Q: What does HSE give for hexagonal Ti$_3$Pd$_2$PtIn$_3$ in No. 189 (+3.6% [0001] uniaxial strain, lateral dimensions fixed)?
A: The electronic density of states near the Fermi level (within about 0.2 eV) is 0.296 states/eV per atom, the spin polarisation in the vicinity of the Fermi level is -16.83 % and the largest on-site spin moment is 0.764 μB.

Task: estimate the rVV10 result for tetragonal Pt$_2$RhCo$_4$Ni in No. 123.
Answer: electronic density of states near the Fermi level (within about 0.2 eV) 1.203 states/eV per atom, spin polarisation in the vicinity of the Fermi level -58.03 %, VRH shear modulus G 99.46 GPa, Young's modulus E in the Hill approximation 256.8 GPa, elastic constant C$_{11}$ 294.3 GPa and elastic constant C$_{12}$ 173.5 GPa

Task: estimate the r²SCAN result for trigonal B$_4$NAsSb$_2$ in No. 156.
Answer: electronic density of states near the Fermi level (within about 0.2 eV) 0.139 states/eV per atom

Task: estimate the DFT-LDA result for rhombohedral Hg.
Answer: electronic density of states near the Fermi level (within about 0.2 eV) 0.322 states/eV per atom